DFT results

CaAg2 (Imma) was studied in RPBE (remark: not checked against measurements), where its (ħω_p,a)² equals 32.1 eV², its b-axis Drude plasma energy squared equals 20.6 eV² and its c-axis Drude plasma energy squared equals 24.6 eV².
Within r2SCAN with spin–orbit coupling, α-WB (I41/amd) (remark: not checked against measurements) is found to have a (ħω_p,a)² of 37.9 eV² and a c-axis Drude plasma energy squared of 22.6 eV².